First-principles data

N vacancy plus H close to the interface between Si3N4 and a polar face of GaN, Si3N4/GaN interface #2 (N-polar, (000-1)), 1.4 Å on the amorphous Si3N4 side by DFT-HSE06 (remark: one site in one model; the passivant doesn't stay bonded at the defect; not checked against measurements) => binding energy (positive if bound) relative to a free H atom (charge +1 before and after) 1.36 eV
substitutional C on an O site with added H near the amorphous SiO2/amorphous InGaZnO4 interface, distance from interface 1 into the amorphous InGaZnO4: 4.0 Å by DFT-HSE06 (remark: one site in one model; includes a wider rearrangement of the stack; an unsure charge correction; the passivant doesn't stay bonded at the defect; not checked against measurements) => binding energy (positive if bound) relative to a free H atom (Fermi level at the VBM of amorphous InGaZnO4) 5.51 eV, binding energy (positive if bound) relative to a free H atom (Fermi level at mid-gap of amorphous InGaZnO4) 4.20 eV
O vacancy with added H near the amorphous HfO2/amorphous SiO2 interface (model 2), distance from interface 1 into the amorphous HfO2: 0.3 Å by HISS (remark: one site in one model; not checked against measurements) => binding energy (positive if bound) relative to a free H atom (charge +1 before and after) 4.08 eV, binding energy (positive if bound) relative to a free H atom (charge 0 before and after) 1.76 eV, binding energy (positive if bound) relative to a free H atom (Fermi level at the CBM of amorphous HfO2) 3.63 eV
substitutional N on an O site with added H near the amorphous Al2O3/amorphous InGaZnO4 interface, distance from interface 1 into the amorphous InGaZnO4: 0.2 Å by DFT-HSE06 (remark: one site in one model; includes a wider rearrangement of the stack; its depth differs with its charge; the passivant doesn't stay bonded at the defect; not checked against measurements) => binding energy (positive if bound) relative to a free H atom (charge +5 before and after) 3.33 eV, binding energy (positive if bound) relative to a free H atom (charge +4 before and after) 2.78 eV
F on N's site with added H near the interface of Al2O3 on GaN(0001), 0.4 Å inside GaN from interface 1, Al2O3/GaN on the (0001) Ga face by DFT-r2SCAN (remark: one site in one model; not checked against measurements) => binding energy (positive if bound) relative to a free H atom (charge +2 before and after) 1.33 eV, binding energy (positive if bound) relative to a free H atom (charge +1 before and after) 2.97 eV, binding energy (positive if bound) relative to a free H atom (Fermi level at the VBM of GaN) 3.02 eV, binding energy (positive if bound) relative to a free H atom (Fermi level at mid-gap of GaN) 2.17 eV